At the DFT (r2SCAN) level, Nd₅Se₇ (C2/m) shows a difference in reflectivity between polarization directions at a wavelength of 633 nm of 5 points, a ⟨ε2^inter⟩ (λ = 800–2500 nm) of 3.4, a spectrally averaged (700–1350 nm) volume-normalised absorption of a small nanosphere in water of 6.2 μm² per μm³ and a spectrally averaged (400–700 nm) volume-normalised absorption of a small nanosphere in water of 2.2 μm² per μm³.
At the Boltzmann equation in r2SCAN level, BaNd₂ZnS₅ (I4/mcm) shows a r2SCAN BTE coherent share of κ_lat at 300 K of 18.81 %, a r2SCAN anisotropy ratio (max/min) of the lattice thermal conductivity κL at 300 K of 1.04, a minimum over directions of the r2SCAN lattice thermal conductivity (LTC) at 300 K of 1.37 W/(m K), a mean fractional phonon linewidth ⟨Γ/ω⟩ at T = 300 K from r²SCAN of 3.7 % and a Tr(κL)/3 at 300 K from DFT (r2SCAN) and the Boltzmann transport equation of 1.41 W/(m K).
At the DFT (r2SCAN) level, Hg₄BeSe₅ (I4̄) shows an electron-phonon coupling strength calculated with r2SCAN at a hole concentration of 0.1 per atom of 0.34, a r2SCAN ωln for hole doping of 0.1 per atom of 7.1 meV, a r2SCAN superconducting transition temperature from anisotropic theory with 0.1 holes per atom of 0.0 K and a r2SCAN-calculated critical temperature for superconductivity at a hole doping level of 0.1 per atom of 0.0 K.
According to DFT (r2SCAN), zinc molybdate(010) (P2/c) has a specific surface energy of 0.40 J m⁻².
According to the bands' velocities (r2SCAN, with PBEsol's spin-orbit correction), NiAuSb₂ (P3̄m1) has an intraband plasma energy at the r2SCAN level of 5.89 eV.
At the DFT (r2SCAN) level, Mn₆O₁₁(OH) (Cc) shows a maximum local moment m_max of 2.96 Bohr magnetons, a saturation magnetization of 0.00 T and an E(lowest non-FM order) − E(FM) of -33 meV per magnetic atom.
According to DFT (r2SCAN), Ba2In2O5 (Pbca) has a theoretical density of 5.90 g/cm³, an E_hull (compound itself excluded from the hull) of 68 meV/atom and a cohesive energy of 4.82 eV/atom.
At the HSE06+D3 level, GaSbS₃ (Cmc2₁) shows a magnetization M of 0.00 μB/atom.